First-principles data

Crystal, Symmetry, Method, Remark, Formation energy [eV per atom], measured
CoPdCu4Zn6, I4/mmm, PET-OMat-S (machine-learned potential), -, -0.13, -
rhombohedral C3PZr4, "R-3m, #166", r2SCAN, -, -1.17, -
monoclinic CdSeSnTe, "P21/m, #11", rev-vdW-DF2, -, -0.36, -
cubic PuSb (plutonium monoantimonide), "Fm-3m, #225", PBEsol, doubtful, -0.66, "formation enthalpy = -150 kJ/mol, or -0.77732 eV/atom (298 K)"